crystal & space group & functional & net moment [μB/atom] \\
\hline
K$_{2}$Th$_{2}$O$_{5}$ & #12 & GGA-PBEsol & 0.00 \\
Ti$_{12}$N & #162 & r²SCAN & 0.00 \\
Pd$_{9}$Au$_{2}$Hg$_{2}$InSb$_{2}$ & #65 & r²SCAN & 0.00 \\
BeGa$_{2}$SiN$_{4}$ & #33 & r²SCAN & 0.00 \\
Rb3AlO3 & P-1 & r²SCAN & 0.00 \\
chalcopyrite Ga$_{0.5}$Al$_{0.5}$As & #122 & r²SCAN+rVV10 & 0.00 \\
Lu2Sc2GaAl3O12 & P-1 & HSE & 0.00 \\
K10Na8Ge16O & P1 & HSE & 0.00 \\